Relaxed structures from a DFT study of a free-standing 0.71 nm thick (0001) film of WC (P-6m2); 5 atomic layers, both faces W-terminated, with 6.8 H atoms/nm² adsorbed in an ordered layer on the top face

They can include metastable forms, forms that only their symmetry keeps from distorting, and reference structures, such as a clean host or a free molecule. Many lattices were held, and may come from another functional.

A film (4 C, 1 H and 6 W atoms), relaxed in PBEsol:
11
Lattice="4.3746 2.5257 0 -1.4582 2.5256 0 0 0 20.7" pbc="T T F"
W 0.003 0.001 7.489
W 1.461 2.527 7.491
C 1.46 0.843 8.833
C 2.92 3.37 8.834
W 0.005 0.003 10.264
W 1.462 2.528 10.264
C 1.457 0.841 11.674
C 2.929 3.375 11.708
W 0.031 0.017 13.039
W 1.445 2.518 13.048
H 2.92 1.686 14.039

A film (4 C, 1 H and 6 W atoms), relaxed in r2SCAN:
11
Lattice="4.3746 2.5257 0 -1.4582 2.5256 0 0 0 20.7" pbc="T T F"
W 0.003 0.002 7.472
W 1.462 2.528 7.473
C 1.461 0.844 8.828
C 2.919 3.369 8.829
W 0.005 0.003 10.262
W 1.464 2.529 10.262
C 1.456 0.841 11.684
C 2.927 3.373 11.715
W 0.037 0.021 13.054
W 1.435 2.512 13.065
H 2.923 1.687 14.04

A film (4 C, 1 H and 6 W atoms), relaxed in PBEsol:
11
Lattice="4.3746 2.5257 0 -1.4582 2.5256 0 0 0 20.7" pbc="T T F"
W 1.396 2.489 7.592
W 2.855 5.015 7.591
C -0.062 3.331 8.938
C 2.854 3.331 8.935
W 1.398 2.49 10.368
W 2.854 5.015 10.363
C -0.064 3.33 11.792
C 2.86 3.334 11.797
W 1.415 2.5 13.15
W 2.835 5.003 13.146
H -0.056 3.334 14.202

A film (4 C, 1 H and 6 W atoms), relaxed in r2SCAN:
11
Lattice="4.3746 2.5257 0 -1.4582 2.5256 0 0 0 20.7" pbc="T T F"
W 1.397 2.489 7.573
W 2.855 5.015 7.572
C -0.061 3.331 8.93
C 2.854 3.331 8.928
W 1.398 2.49 10.364
W 2.855 5.015 10.359
C -0.066 3.329 11.801
C 2.859 3.333 11.805
W 1.415 2.5 13.164
W 2.831 5.001 13.16
H -0.053 3.336 14.217
